With rev-vdW-DF2//r²SCAN+rVV10, we obtain for methanesulfonic acid adsorbed on clean Cu(111) surface (0.88 nm² cell) (remark: this method missed its lab check on desorption) a molecular adsorption energy (negative if bound) of -0.50 eV.